{"compound": "Zr4GeC3", "space_group": "P63/mmc, no. 194", "method": "r²SCAN", "shear modulus μ [GPa]": 129, "E [GPa]": 313}
{"compound": "Ba2PrSbO6", "space_group": "R-3", "measured": "Ba2PrSbO6 (Fm-3m): density 6.676 g/cm³", "method": "r²SCAN", "theoretical density [g/cm3]": 6.57, "energy above the convex hull of competing phases [meV/atom]": -80}
{"compound": "KFeF4", "space_group": "Cmcm, no. 63", "system": "element: Fe", "method": "r²SCAN+U (U by linear response)", "band gap calculated with r2SCAN+U using its own U and without V [eV]": 4.42}
{"compound": "ScIn3S6", "space_group": "R3", "method": "r²SCAN", "electronic contribution to the dielectric constant from r2SCAN": 7.72}